2H-gallium(II) sulfide, free-standing 2D crystal, 1 layer
functional: PBEsol+D3
IP: 6.22 eV
experiment: GaS (P63/mmc): ionisation energy = 6.5 eV

rhombohedral AgClLi$_3$P(11$\bar{2}$0) (space group R3m), 14.2 Å film
functional: WC
IP: 4.32 eV

SrF2 (space group Pnma), (001) surface, 7.4 Å film
functional: LDA
IP: 7.35 eV
experiment: SrF2 (Fm-3m): ionisation energy = 10.96 eV (printed as work function, counted from valence band top)

rhombohedral ordered CdS$_{0.5}$Se$_{0.5}$(11$\bar{2}$0) (space group R3m), 8.4 Å film
functional: GGA-PBEsol
IP: 5.85 eV